Calculated properties

moly disulfide, sheet, uniaxial Δa/a0 = +1% at fixed transverse dimensions, with a the shortest lattice vector | PBE | ionization potential: 5.89 eV
HfZrSe4, sheet, uniaxial strain of -2.4% in the sheet plane, transverse to the shortest primitive vector | PBEsol | ionization potential: 5.30 eV
magnesium indium selenide, sheet | PBEsol | ionization potential: 5.28 eV
ZrAsBr, sheet, +1.2% uniaxial strain in its plane, at right angles to a shortest lattice vector | LDA (remark: doubtful) | ionization potential: 5.32 eV
SnCdSe2, sheet, using the SnHgSe2 cell parameters | LDA (remark: doubtful) | ionization potential: 5.61 eV
Ge4NH4Cl, sheet | HSE06@PBE (remark: doubtful) | ionization potential: 5.08 eV
BiSb3Te6, sheet, +1% biaxial strain in its plane | PBEsol+D3(BJ) | ionization potential: 5.10 eV
WMoSeS2Te, sheet, uniaxial Δa/a0 = +1.6% at fixed transverse dimensions, with a the shortest lattice vector | HSE06@PBE (remark: doubtful) | ionization potential: 6.10 eV
Sb2SeTe2, sheet | SCAN (remark: doubtful) | ionization potential: 5.70 eV
Al2SeS, sheet, on the lattice of Ga2SeS | PBEsol | ionization potential: 6.03 eV
BiSbSe3, sheet | PBE0@PBE | ionization potential: 6.10 eV
BN, sheet | LDA | ionization potential: 6.09 eV
diarsenic triselenide, sheet | PBE | ionization potential: 5.19 eV
divanadium pentoxide, sheet, in-plane strain: +0.75%, biaxial | revPBE | ionization potential: 8.46 eV
B2PN, sheet, uniaxial Δa/a0 = +1.6% at fixed transverse dimensions, with a the shortest lattice vector | PBE | ionization potential: 5.17 eV
GeBi2Te4, sheet | PBEsol | ionization potential: 5.16 eV
vanadium(III) oxide bromide, sheet, in-plane strain: +0.75%, biaxial | r²SCAN | ionization potential: 5.59 eV
Zr2N2ClBr, sheet | RPBE (remark: doubtful) | ionization potential: 6.66 eV
GeSb2Te4, sheet, +0.5% uniaxial strain in its plane, at right angles to a shortest lattice vector | HSE06@PBE (remark: doubtful) | ionization potential: 4.69 eV
indium(II) selenide, sheet | r2SCAN+SOC | ionization potential: 6.19 eV
molybdic anhydride, sheet, in-plane strain: +1.6%, biaxial | TPSS | ionization potential: 8.67 eV
InGaSe2, sheet | PBE+D3(BJ) (remark: doubtful) | ionization potential: 6.05 eV
TiSTe, sheet, +3% uniaxial strain along a shortest lattice vector | BLYP (remark: doubtful) | ionization potential: 4.69 eV
PbZrBr6, sheet, in-plane strain: -3%, biaxial | LDA | ionization potential: 6.81 eV
Mo2SSe3, sheet, uniaxial Δa/a0 = +3.2% at fixed transverse dimensions, with a the shortest lattice vector | r²SCAN (remark: doubtful) | ionization potential: 5.55 eV
In2SeS, sheet, in-plane strain: -1.2%, biaxial | BLYP (remark: doubtful) | ionization potential: 6.02 eV
ZnCl2, sheet, -2% biaxial strain in its plane | r2SCAN+D3(BJ) | ionization potential: 7.99 eV
Zn2PBr, sheet, -0.75% uniaxial strain along the shortest lattice vector | PBEsol (remark: doubtful) | ionization potential: 4.23 eV
Pb2Sn2I7Br, sheet | r²SCAN (remark: doubtful) | ionization potential: 6.31 eV
SnBiSbS4, sheet | LDA (remark: doubtful) | ionization potential: 5.98 eV
GeBi2SeTe3, sheet | rVV10 (remark: doubtful) | ionization potential: 4.83 eV
AgBiCl4, sheet | LDA | ionization potential: 6.20 eV